Simulation summary

BaHfO2S in P4/mmm
functional: AM05
electron band mass: 0.39 m₀

CaPbZrTiO6 in Pm, +2% biaxial strain in the (010) plane
functional: GGA-PBEsol
remark: doubtful
electron band mass: 1.07 m₀

ScIn2AlO6 in R3
functional: GGA-PBEsol
electron band mass: 0.33 m₀

orthorhombic B5P4Sb in Imm2, no. 44
functional: revPBE+D3(BJ)
remark: doubtful
electron band mass: 0.31 m₀

rhombohedral Li2NbPO6 in R3, no. 146
functional: DFT-LDA
electron band mass: 1.86 m₀

CaSrHf2O6 in P4/mmm
functional: GGA-PBEsol
electron band mass: 0.48 m₀

monoclinic MgCd2ZnTe4 in Cm, no. 8
functional: GGA-PBE
electron band mass: 0.09 m₀

orthorhombic TlGaTi2S6 in Pmm2, no. 25
functional: r²SCAN+rVV10
remark: doubtful
electron band mass: 0.85 m₀